Simulation summary

The (Ca_Al + B_Al) complex in wurtzite AlN in P63mc (charge +1, spin 1, about C1 symmetry, nucleus: Al with 4 N at 1.86 to 1.91 Å, 4.52 Å from the atom with the most spin) was studied in HSE, where its ²⁷Al CQ equals 6.75 MHz, its ηQ equals 0.58, its spin-up minus spin-down electron count in the atom's Voronoi cell equals -0.004 electrons, its PAW-sphere s spin population of the atom equals -0.003 electrons, its p-orbital spin population in the atom's PAW sphere equals -0.006 electrons and its integrated d spin density inside the atomic PAW sphere equals 0.003 electrons. The (Y_Al + Cl_O) complex in alpha-Al2O3 in R-3c (charge +2, spin 1/2, about C1 symmetry, nucleus: Al with 5 O at 1.78 to 2.02 Å, 2.37 Å from the atom with the most spin) was studied in DD-PBE0 on HSE06 geometries, where its ²⁷Al CQ equals -8.24 MHz and its spin-up minus spin-down electron count in the atom's Voronoi cell equals -0.004 electrons. The (H_i + Al_Mg) complex in MgO (magnesium oxide) in Fm-3m (charge +1, spin 1/2, about Cs symmetry, nucleus: Al with 6 O at 1.89 to 1.99 Å, part of the defect, 3.5 Å from the atom with the most spin) was studied in r²SCAN on HSE06 geometries (remark: this charge is never the stable one), where its ²⁷Al CQ equals -3.93 MHz and its spin-up minus spin-down electron count in the atom's Voronoi cell equals 0.004 electrons.